First-principles data

Compound  Symmetry  Case  Functional  Remark  Result  expt.
Si  Fd-3m  ordered alloy with N substituting for 1 of 16 Si atoms, neutral Si15N cell of symmetry R3m, in shear on (111) along [11-2], other stresses relaxed  HSE06 on r2SCAN geometries  the structure may change to another form before the highest stress; the cell distorts with no load, and only one orientation of that was followed; on a coarse k-mesh that may miss the band edges  HOMO–LUMO gap at the maximum r2SCAN stress (zero if the dopant introduces carriers) 0.00 eV  -
cubic SrO  Fm-3m  -  r2SCAN  on a k-mesh that may miss the band edges  calculated band gap 3.80 eV  band gap = 5.7 eV
tetragonal Ta2Si  I4/mcm  unsupported nanowire of diameter 0.49 nm with its axis along [001], made, 6 atoms per repeat, as Ta4Si2  r2SCAN  magnetic here, unlike the bulk, perhaps spuriously; another spin state competes  calculated band gap 0.13 eV  undoped Ta2Si (I4/mcm): band gap = 0 eV (metallic, no gap)
rhombohedral LiNbO3  R3c  cleavage along the (10-11) plane, LiNbO3-type structure, a corrugated cut whose sides interlock by 0.60 Å, with O outermost on both sides  r2SCAN  this cut was chosen for its relaxed work, and a flat one may break fewer bonds; on a k-mesh that may miss the band edges  calculated bandgap at a rigid opening displacement of 1.05 Å 2.67 eV; calculated bandgap at a rigid opening displacement of 1.4 Å 2.46 eV; calculated bandgap at a rigid opening displacement of 1.9 Å 2.08 eV; calculated bandgap at a rigid opening displacement of 2.6 Å 1.73 eV; calculated bandgap at a rigid opening displacement of 3.6 Å 1.40 eV  -